First-principles data

[GGA-PBEsol] niobium at the Σ5 (310)[001] symmetric tilt grain boundary in bcc molybdenum, 0.78 nm² per solute atom (remark: the same calculation in r2SCAN missed its lab check): segregation energy from a substitutional site in bulk Mo (negative if bound) (most stable site) = -0.08 eV
[r²SCAN] interfacial Cl in the Mo(110)/Ti-TiN(111) coincidence interface (Ti-terminated TiN), 0.98 nm² of interface per solute atom, surface cell ratio 14:13, relative rotation 0.8°, residual TiN strain 0.2% / -2.7% (remark: not checked against measurements; an idealized interface, with no sites tried inside the TiN): segregation energy from a substitutional site in bulk Mo (negative if bound) (most stable site) = -1.62 eV